First-principles data

[r2SCAN+rVV10] Rb2C6O4Br2·2H2O [P2_1/c]: band gap pressure coefficient = -63.4 meV/GPa, computed band-gap deformation potential dE_g/d ln V = 1.27 eV, computed slope of the minimum direct gap vs. ln(V/V_0) = 1.18 eV, bulk modulus of elasticity = 20.0 GPa
[r2SCAN] Zr4InN2 [Cmcm]: Zr 4d electron count per atom (filled states) = 2.8, centre of gravity of the occupied Zr 4d states with respect to the Fermi energy = -2.55 eV, In 5s electron count per atom (filled states) = 1.1, centre of gravity of the occupied In 5s states with respect to the Fermi energy = -6.45 eV, In 5p electron count per atom (filled states) = 2.4, centre of gravity of the occupied In 5p states with respect to the Fermi energy = -2.40 eV
[r2SCAN] TaPd4In [C2/m] (remark: metallic, and in good metals electrons carry most of the heat): B/G ratio = 4.39, longitudinal speed of sound = 3.91 km s⁻¹, transverse speed of sound = 1.63 km s⁻¹, average sound velocity = 1.85 km s⁻¹, θ_D = 218 K, amorphous limit of the lattice thermal conductivity = 0.63 W/m-K
[r2SCAN] Fe2WAl [P4/mmm]: Fe 3d electron count per atom (filled states) = 6.8, centre of gravity of the occupied Fe 3d states with respect to the Fermi energy = -2.15 eV, W 5d electron count per atom (filled states) = 5.0, centre of gravity of the occupied W 5d states with respect to the Fermi energy = -2.67 eV, Al 3p electron count per atom (filled states) = 2.5, centre of gravity of the occupied Al 3p states with respect to the Fermi energy = -3.75 eV